DFT-PBEsol predicts that the (10-10) surface of TiRu3Al2 (space group P-3m1) (11.1 Å film) has an average DOS within approximately ±0.2 eV of the Fermi level of 0.681 states/eV per atom.
SevenNet-l3i5 (machine-learned potential) predicts that HgZn2SSe2 (space group I-4m2) has a frequency of the lowest Γ-point optical mode (negative values denote imaginary frequencies) of 30.98 cm⁻¹.
DFT-PBEsol gives MnCoZn$_2$ (space group Pmmm) an a-axis lattice constant of 2.599 Å, a b of 3.637 Å, a lattice parameter c of 5.169 Å, a mass density of 8.316 g/cc, a mean nearest-neighbour distance of 2.538 Å and a Co–neighbour distance averaged over the 12 closest atoms of 2.571 Å.
DFT-PBEsol gives Al$_7$P$_4$SbAs$_2$ (space group P1) a relative permittivity ε$_r$ (electronic contribution, averaged over directions) of 9.371 and a n$_{avg}$ (long-wavelength limit, mean over directions) of 3.061.
DFT-PBEsol gives Y$_2$SbTe(110) (space group P4/mmm) (15.3 Å film) a theoretical band-gap energy of 0.00 eV.
DFT-HSE06 gives IrPtGe$_2$(010) (space group P2$_1$/m) (7.4 Å film) (remark: doubtful: it includes the strain energy of another functional's geometry) a surface energy σ of 1.74 J m⁻².
DFT-HSE06 gives an As dopant on a S site (site 2 of 3) in ordered CdS$_{0.75}$Te$_{0.25}$ (space group R3m) (1 in 12) (remark: doubtful: it includes the strain energy of another functional's geometry) a substitution energy of 2.14 eV.
DFT-HSE06 gives HgSnS (space group P21/m) a theoretical band-gap energy of 0.00 eV.